DFT results

Crystal, System, Method, Remark, Bond dissociation energy at 0 K [eV]
gas-phase dissociation GeHEt3 → GeEt3 + H, -, r²SCAN-D4//ωB97X-D3(BJ), not checked against measurements, 3.49
gas-phase dissociation In(hfac) → In + hfac, hfac: hexafluoroacetylacetonato, ωB97M-V//ωB97X-D3(BJ), not checked against measurements, 4.23
removal of one sulfur atom from an isolated WSF molecule to leave WF, -, ωB97M-V//ωB97X-D3(BJ), not checked against measurements, 5.59
gas-phase dissociation WOCl4(OMe2) → WCl4(OMe2) + O, -, B2GP-PLYP-D3(BJ)//ωB97X-D3(BJ), not checked against measurements, 6.30
gas-phase dissociation SiH2(SiMe3) → SiH2 + SiMe3, -, r²SCAN-D4//ωB97X-D3(BJ), not checked against measurements, 2.76
gas-phase dissociation ZrMe(OMe) → Zr(OMe) + CH3, -, B2GP-PLYP-D3(BJ)//ωB97X-D3(BJ), not checked against measurements; a ground state's spin is unsure; spin-contaminated, 2.76
removal of one chlorine atom from an isolated MoCl2(CO) molecule to leave MoCl(CO), -, r²SCAN-D4//ωB97X-D3(BJ), not checked against measurements; a ground state's spin is unsure, 3.60
CoI(CO) → CoI + CO (gas phase), -, CCSD(T)//ωB97X-D3(BJ), not checked against measurements, 1.88
RuF(CO)4 → RuF(CO)3 + CO (gas phase), -, r²SCAN-D4//ωB97X-D3(BJ), not checked against measurements, 1.23
gas-phase dissociation SiMe2(NEt2) → SiMe(NEt2) + CH3, -, ωB97M-V//ωB97X-D3(BJ), not checked against measurements, 1.95
removal of one chlorine atom from an isolated TiHCl3 molecule to leave TiHCl2, -, B2GP-PLYP-D3(BJ)//ωB97X-D3(BJ), not checked against measurements, 4.28
InCl(OH)2 → InCl(OH) + OH (gas phase), -, ωB97M-V//ωB97X-D3(BJ), not checked against measurements, 3.50
gas-phase dissociation GaCl(OEt) → Ga(OEt) + Cl, -, ωB97M-V//ωB97X-D3(BJ), not checked against measurements, 2.10
the gas-phase dissociation HfCpF3 → HfF3 + Cp, -, ωB97M-V//ωB97X-D3(BJ), not checked against measurements, 4.43
the gas-phase dissociation Ru(EtCp)Me(CO) → Ru(EtCp)Me + CO, -, PBE0-D3(BJ)//ωB97X-D3(BJ), not checked against measurements, 2.09
loss of one Ni atom from Ni(PF3) to give PF3 in the gas phase, -, r²SCAN-D4//ωB97X-D3(BJ), not checked against measurements; the double hybrid and the other functionals disagree; an electronic state is unsure, 1.64
Ni(CO)2 → Ni(CO) + CO (gas phase), -, r²SCAN-D4//ωB97X-D3(BJ), not checked against measurements, 2.28
gas-phase dissociation SiCpH3 → SiCpH2 + H, -, ωB97M-V//ωB97X-D3(BJ), not checked against measurements, 3.92
gas-phase dissociation Si(OH)3(OEt) → Si(OH)2(OEt) + OH, -, CCSD(T)//ωB97X-D3(BJ), not checked against measurements, 5.93
the gas-phase dissociation PtO → Pt + O, -, CCSD(T)//ωB97X-D3(BJ), "not checked against measurements; some of this molecule's thresholds have a large triples correction; includes a large, rough spin-orbit shift; a ground state's spin is unsure", 4.04
removal of one hydrogen atom from an isolated AsHBr2 molecule to leave AsBr2, -, CCSD(T)//ωB97X-D3(BJ), not checked against measurements, 2.76
gas-phase dissociation CoCp(PH3) → Co(PH3) + Cp, -, ωB97M-V//ωB97X-D3(BJ), not checked against measurements; a ground state's spin is unsure, 3.96
the gas-phase dissociation HfCl4(OH2) → HfCl4 + H2O, -, PBE0-D3(BJ)//ωB97X-D3(BJ), not checked against measurements, 0.59
loss of one Ir atom from Ir(NH3) to give NH3 in the gas phase, -, B2GP-PLYP-D3(BJ)//ωB97X-D3(BJ), not checked against measurements; spin-contaminated, 0.99
gas-phase dissociation GaH2(SiMe3) → GaH(SiMe3) + H, -, r²SCAN-D4//ωB97X-D3(BJ), not checked against measurements, 3.20
GeF4(PH3) → GeF4 + PH3 (gas phase), -, r²SCAN-D4//ωB97X-D3(BJ), not checked against measurements, 0.17
TaO(OH) → TaO + OH (gas phase), -, CCSD(T)//ωB97X-D3(BJ), not checked against measurements, 4.98
gas-phase dissociation GaMe2(OH2) → GaMe(OH2) + CH3, -, B2GP-PLYP-D3(BJ)//ωB97X-D3(BJ), not checked against measurements, 1.47
the gas-phase dissociation Fe(CO)3(NCMe) → Fe(CO)2(NCMe) + CO, NCMe: acetonitrile, ωB97M-V//ωB97X-D3(BJ), not checked against measurements; a ground state's spin is unsure, 1.29
removal of one iodine atom from an isolated GaBrI molecule to leave GaBr, -, CCSD(T)//ωB97X-D3(BJ), not checked against measurements, 0.85
the gas-phase dissociation Pt(CO)3(NH3) → Pt(CO)3 + NH3, -, PBE0-D3(BJ)//ωB97X-D3(BJ), not checked against measurements, 0.25
gas-phase dissociation GeMe2(CF3) → GeMe(CF3) + CH3, -, B2GP-PLYP-D3(BJ)//ωB97X-D3(BJ), not checked against measurements, 2.04